First-principles data

According to GGA-PBEsol, the palladium cadmium phosphide Pd3Cd3P2 (#6) has a density of states at the Fermi level of 0.456 states/eV per atom.
According to rVV10, Sc2Pb2CP2 (#187) has a density of states at the Fermi level of 0.356 states/eV per atom.